Simulation summary

Formula  System  Theory  Remark  Result
bare TiSi2 (001) substrate (C54 phase)  surface Ti atom (bonded to 8 Si, and to Cl of the adsorbate; level with the adsorbate-free surface's top heavy atom; one of 3 alike) beside reacted SiCl4 (split into Cl3Si (on Si and Ti) and Cl (on Ti)), coverage 0.64 per nm²  r²SCAN ΔSCF on r²SCAN+rVV10 geometries  its lab check passed, but had no case like this; the thin slab distorts; the surface is metastable, as it has a lower form; other products may be lower  Ti 2p3/2 binding energy shift relative to the substrate peak 0.52 eV; Ti 2p3/2 initial-state shift vs. the substrate line 0.94 eV; Ti 2p3/2 XPS shift due to final-state effects, measured from the substrate's own peak -0.42 eV
bare TiN(100)  surface Ti atom (bonded to 5 N, and to N of the adsorbate; 0.1 Å below the adsorbate-free surface's top heavy atom) beside intact adsorbed imidazole, coverage 0.86 per nm²  RPBE ΔSCF on r²SCAN+rVV10 geometries  its lab check passed, but had no case like this; the hole is probably overscreened in this small cell  Ti 2p3/2 binding energy shift relative to the substrate peak 0.12 eV
TiO2(101) (anatase, clean surface)  surface Ti atom (bonded to 7 O; 1.4 Å below the adsorbate-free surface's top heavy atom) beside reacted F2 (split into 2 × F (on Ti)), coverage 0.86 per nm²  PBEsol ΔSCF on r²SCAN+rVV10 geometries  its lab check passed, but had no case like this; other products may be lower; less sure for a transition metal in a compound  Ti 2p3/2 binding energy shift relative to the substrate peak 0.14 eV
clean (100) surface of TiC  surface Ti atom (bonded to 6 C; 2.2 Å below the surface's top heavy atom; one of 13 alike)  PBEsol ΔSCF on r²SCAN+rVV10 geometries  its lab check passed, but had no case like this  Ti 2p3/2 binding energy shift relative to the substrate peak 0.02 eV
amorphous HfO2 with 6.7 OH per nm²  Ti atom (bonded to 4 Cl, and to O of the surface) of intact adsorbed TiCl4, coverage 0.84 per nm²  PBEsol ΔSCF on r²SCAN+rVV10 geometries  not checked against measurements; one small patch, and a learned potential made the glass; a bond of the surface opens; less sure for a transition metal in a compound  Ti 2p3/2 BE shift from Ti with 4 bonded Cl neighbors in TiCl4 vapor -2.91 eV